Simulation summary

pristine (001) facet of C54-type TiSi2, surface Ti atom (bonded to 8 Si, and to Cl and Zr of the adsorbate; level with the adsorbate-free surface's top heavy atom; one of 2 alike) beside intact adsorbed ZrCl4, coverage 0.64 per nm² by r2SCAN+rVV10 (remark: the thin slab distorts; the surface is metastable, as it has a lower form; partly dissociated, with a bond stretched by over 18%) -> shortest Ti–Si bond length 2.59 Å, largest bonded Ti–Si distance 2.86 Å, distance from surface Ti to the bonded Cl atom of the adsorbate 2.45 Å, distance from surface Ti to the bonded Zr atom of the adsorbate 3.16 Å